DFT results

At the r²SCAN+D4 level, BiAsSe (space group #12) (under 1 GPa) shows a volume of 27.0 Å³ per atom. According to DFT-PBEsol, BaSr3S4 (space group P4/mmm) has an elastic constant C13 of 18.30 GPa, an elastic constant C33 of 116.7 GPa, an elastic constant C44 of 23.33 GPa, a Poisson's ratio (Hill average) of 0.244, a longitudinal speed of sound in a polycrystal of 4.872 km/s and a transverse speed of sound in a polycrystal of 2.835 km/s. At the r²SCANh level, BeLiSb (space group #186) shows a calculated band gap of 1.49 eV. At the DFT (LDA) level, ordered Mg0.5Zn0.5Ag (space group #225) shows a density of states within about 0.2 eV of the Fermi level of 0.260 states/eV per atom and a mean Fermi velocity of 13.44 10⁵ m/s.